Compound & Space group & System & Functional & Remark & Result \\
\hline
Cd5OS4 & I-4m2 & - & DFT (PBEsol) & doubtful & ε∞ (isotropic average) 6.969; directionally averaged long-wavelength refractive index 2.640 \\
Al3Ir3TiHf2Mg3 & Imm2 & under biaxial strain of +0.75% in the (001) plane & DFT (PBEsol) & doubtful & ε∞ (isotropic average) 19.30; directionally averaged long-wavelength refractive index 4.393 \\
SnPbAg2Cl6 & R3 & - & AK13 & doubtful & ε∞ (isotropic average) 3.456; directionally averaged long-wavelength refractive index 1.859; Δn (ne − no) -0.044 \\
YLi2NaP2 & P-3m1 & - & DFT (PBEsol) & doubtful & ε∞ (isotropic average) 10.90; directionally averaged long-wavelength refractive index 3.301 \\